Computed values

We ran r2SCAN+rVV10 on Fm-3m LaBi(100) on P4/mmm FePt(101) and found that its work of interfacial separation is 2.03 J/m^2, its shortest distance across the interface is 2.73 Å and its ΔΦ (film relative to the substrate) is -1.02 eV.
We ran r2SCAN+rVV10 on F-43m InP(110) on F-43m BeTe(110) (remark: this method missed its lab check) and found that its band offset CBM(film) − CBM(substrate) is -1.17 eV.